Compound  Space group  System  Method  Remark  Surface energy [J/m²]
Ca2Pt2Pd2P3  I-4m2  (100) surface, 4.1 Å film  GGA-PBEsol  -  1.33
(110) TiRu2Al surface  P4/mmm  6.4 Å thick film  PET-OMat-S (machine-learned potential)  -  2.38
(100) MgLaY surface  I4mm  5.6 Å thick film  HSEsol  doubtful: it includes the strain energy of another functional's geometry  0.92
(010) NbPtSi surface  Pnma  9.5 Å thick film  BEEF-vdW  doubtful: it includes the strain energy of another functional's geometry  2.38
Co2Ag3Cu  P3m1  (11-20) surface, 8.1 Å film  HSE  doubtful: it includes the strain energy of another functional's geometry  0.77
(010) Sr2AlGeP surface  P21/m  16.9 Å thick film  LDA  doubtful: it includes the strain energy of another functional's geometry  1.00
Pb3Sn2SSe4  I4/mmm  (100) surface, 8.5 Å film  HSEsol  doubtful: it includes the strain energy of another functional's geometry  0.27
(110) KAuC2 surface  P4/mmm  14.9 Å thick film  r²SCAN  -  0.17
(010) TaWMo3 surface  Cm  6.7 Å thick film  PET-OMAD-S (machine-learned potential)  -  3.14
(110) ScZr4Ru5 surface  P4/mmm  6.8 Å thick film  r²SCAN  -  2.41
(100) MgTiIrPt surface  I-4m2  8.3 Å thick film  HSE  doubtful: it includes the strain energy of another functional's geometry  2.21
(0001) Ti2Ni2Zn3 surface  R-3m  12.4 Å thick film  r²SCAN+rVV10  -  1.57
(100) Hf3Zr2Mn surface  Cmmm  9.7 Å thick film  rev-vdW-DF2  doubtful: it includes the strain energy of another functional's geometry  1.80
(10-10) ScAuIn surface  P63/mmc  12.4 Å thick film  HSE  doubtful: it includes the strain energy of another functional's geometry  1.32
(010) K2CaSn2S4 surface  C2/m  8.1 Å thick film  HSE  -  0.35
(001) CsF2 surface  I4/mmm  14.2 Å thick film  vdW-DF3-opt1  doubtful: it includes the strain energy of another functional's geometry  0.18
Pb4GeTe5  I4  (110) surface, 21.3 Å film  N12  doubtful: it includes the strain energy of another functional's geometry  0.16
(010) Ti4CuSi4 surface  C2/m  5.4 Å thick film  SG4  doubtful: it includes the strain energy of another functional's geometry  2.65
(100) TaRu2Ge surface  I4/mmm  6.2 Å thick film  PET-OMAD-S (machine-learned potential)  -  2.24
(010) yttrium(III) selenide surface  C2/c  6.0 Å thick film  mBEEF  doubtful: it includes the strain energy of another functional's geometry  0.46
(001) Ni2PtF8 surface  C2/m  4.2 Å thick film  PBEsol+SOC  not the ground state; doubtful: it includes the strain energy of another functional's geometry  0.15
AgInSn  F-43m  (110) surface, 7.0 Å film  PET-MAD-S 1.6 (machine-learned potential)  -  0.61
(001) La3Pt2Si4 surface  C2/m  8.3 Å thick film  r²SCAN  -  1.18
(110) Sr3Cu2In4 surface  C2/m  17.2 Å thick film  HSE  doubtful: it includes the strain energy of another functional's geometry  0.65
(10-10) YSc3Ni4 surface  R-3m  5.1 Å thick film  GGA-PBEsol  -  1.54
(010) SrCuMnTe3 surface  P21/m  8.3 Å thick film  HSE  doubtful: it includes the strain energy of another functional's geometry  0.33
(110) CsAlSe2 surface  Ama2  13.8 Å thick film  GGA-PBEsol  -  0.45
(11-20) Zn4SSe2Te surface  R3m  6.0 Å thick film  HSE  -  0.33
(101) LaSc5Zn4 surface  P4/mmm  6.5 Å thick film  HSE  doubtful: it includes the strain energy of another functional's geometry  1.38
Mn2Ge  I4/mmm  (001) surface, 18.4 Å film  LDA  doubtful: it includes the strain energy of another functional's geometry  1.09
(11-20) V3PO7 surface  R3m  12.0 Å thick film  GGA-PBEsol  -  1.37
Hf3Zr2N4  C2/m  (110) surface, 9.0 Å film  GGA-PBEsol  -  2.84